Computed values

At the PBEsol on HSE06 geometries level, a Si dangling bond (backed by two Si and one O) with Sb in place of the Si (charge 0; 0.1 Å into the Si from the interface; nearest its centre are Sb at 0.0 Å, O at 2.0 Å and Si at 2.6 Å) in a stack of HfO2-on-silicon system with (001) substrate orientation (remark: atoms' shifts narrowly missed their lab check; one small model of the interface) shows an initial-state Si 2p binding energy shift due to the defect, for a single atom 4.2 Å from the defect centre of 0.00 eV.

According to optB86b-vdW on r2SCAN geometries, a Li-for-Ti substitution in hexagonal Ti2AlN (P63/mmc) (remark: not checked against measurements) has a Li impurity formation energy, referenced to bulk Li and bulk Ti of 1.83 eV.

At the rev-vdW-DF2 level, the band of the Ru-W stretch of W bonded to four F and three Ru (mixed with the Ru-F stretch of F bonded to Ru and W; one mode per cell) at the reacting site after the step WF5* → WF4* + F* (earlier: WF6 dissociates at its bond to F) on pristine Ru(0001) slab (1.0 nm² surface cell) (remark: not checked against measurements; the product may have lower forms) shows an IIR per cell (E ⊥ surface) of 7.6 km/mol.

At the r2SCAN meta-GGA level, a complex of Cu in an interstitial position and a Lu-for-Hf substitution in monoclinic HfO2 (in the q = -2 charge state) (remark: such values missed their lab check) shows an initial-state O 1s core-level shift (CLS) in binding energy vs. pristine bulk, mean over 2 atoms 3.2 Å from the defect centre of -0.39 eV, a ΔEB(O 1s) w.r.t. perfect bulk (initial-state approx., 1 atom, 3.3 Å from defect center) of -0.46 eV, a ΔEB(O 1s) w.r.t. perfect bulk (initial-state approx., 1 atom, 3.5 Å from defect center) of -0.45 eV, a ΔEB(O 1s) w.r.t. perfect bulk (initial-state approx., 1 atom, 4.1 Å from defect center) of -0.65 eV and a ΔEB(O 1s) w.r.t. perfect bulk (initial-state approx., 1 atom, 5.5 Å from defect center) of -0.57 eV.

At the r2SCAN meta-GGA level, an O atom (bonded to 4 Zn at 1.95 to 2.01 Å) in amorphous Ga-Zn oxide (Ga:Zn = 1:5) (defect-free, quenched sample 3) (remark: such values missed their lab check; a learned potential made the glass) shows an oxygen-17 quadrupolar coupling C_Q of -2.59 MHz and an asymmetry parameter of the nuclear quadrupole interaction of 0.27.

At the rev-vdW-DF2 level, the band of the N-N stretch of NH2 bonded to Mo and N (mixed with the wag of NH2 bonded to Mo and N; one mode per cell) at the reacting site after the step N2H4 → NHNH2* + H* (N2H4 dissociates at a bond to H) on Mo(110) with 0.5 ML O in threefold hollows, (2×1) (1.1 nm² surface cell) (remark: such values missed their lab check in r2SCAN+rVV10; the product may have lower forms) shows a harmonic vibrational frequency of 974 1/cm.

According to r2SCAN on HSE06 geometries, a complex of a Si-for-Hf substitution and a La-for-Hf substitution in ordered Hf0.5Zr0.5O2 (Pc) (polar orthorhombic phase, Hf and Zr in alternate (001) planes, charge 0, spin 1/2, about C1 symmetry, nucleus: Si with 4 O at 1.66 to 1.69 Å, part of the defect, 3.0 Å from the atom with the most spin) (remark: a lower, rearranged state exists; the isotropic part lacks core polarization) has an A_iso(²⁹Si) of 13.5 MHz and an anisotropic ²⁹Si hyperfine constant b (A∥ = a + 2b) of -0.38 MHz.

According to HSE06 hybrid DFT, Ti on Si's site next to interstitial F in 4H-SiC (P63mc) (4H polytype, charge 0, spin 1/2, on the quasi-cubic site of Si, about Cs symmetry, nucleus: F with 1 C at 1.43 Å and 1 Ti at 1.87 Å, part of the defect, 1.87 Å from the atom with the most spin) (remark: this charge is never the stable one) has a Voronoi spin population of the atom of 0.018 electrons and a l = 1 component of the spin population in the atom's PAW sphere of 0.001 electrons.

According to HSE06 on r2SCAN geometries, an In atom (with a share of the trapped electrons; neighbours O at 2.16, 2.22, 2.22 and 2.29 Å; nearest metal Zn at 3.01 Å; 1.89 Å from the defect) at an O vacancy (charge 0; the missing O was bonded to 3 In and 1 Zn; nearest metals In at 1.9 Å, Zn at 1.9 Å, In at 2.1 Å, In at 3.2 Å and Zn at 3.5 Å) in amorphous multicomponent oxide with In, Ga and Zn cations in a mole ratio of 3:2:1 (remark: such values missed their lab check, which had only other elements; a learned potential made the glass; it may ionize in a larger cell) has a ¹¹⁵In nuclear quadrupole coupling constant (C_Q) of 100 MHz and an asymmetry parameter of the nuclear quadrupole interaction of 0.10.

At the HISS level, interstitial C atom in the vicinity of the a-HfO2/a-InGaZn4O7 interface (4.5 Å into the amorphous InGaZn4O7 from interface 2, bonded to 3 O at charge +4, bonded to 1 Ga + 2 O at charge +2) (remark: one site in one model; a metastable level in HSE06; includes a wider rearrangement of the stack; the defect moves or rebonds away from this site; not converged with the cell's size; the same calculation in HSE06 missed its lab check) shows an E(+3/+2) − EV, with EV of amorphous InGaZn4O7 of 2.40 eV.

At the HISS + one-dimensional multiphonon theory with HSE06 coupling level, a S-for-O substitution in rutile SnO2 (overall spin moment 1 μB when the defect charge is +1, 0 μB when it is 0) (remark: one charge is never the lowest (negative U); such values missed their lab check badly, and real capture can be far faster) shows a σp (direct multiphonon, 300 K, q = 0) of 4.2e-16 cm².

At the r2SCAN ΔSCF on r2SCAN+rVV10 geometries level, an F atom (bonded to Zn of the surface) of intact adsorbed ClF3 on hydroxylated wurtzite ZnO(0001) (5.6 bridging OH/nm²) (surface concentration Γ = 0.92 nm⁻²) (remark: not checked against measurements; the slab has an unscreened polarization field; partly dissociated, with a bond stretched by over 18%; at best metastable, as a reacted form is lower; a bond of the surface opens) shows a F 1s core-level binding energy shift ΔEB referenced to F in the 1.71 Å F–Cl bond of the free ClF3 molecule of -5.42 eV, an initial-state part of the F 1s shift (relative to F bonded to Cl in gaseous ClF3, 1.71 Å from its heavy neighbour) of -3.40 eV and a final-state (screening) part of the F 1s shift (relative to F bonded to Cl in gaseous ClF3, 1.71 Å from its heavy neighbour) of -2.02 eV.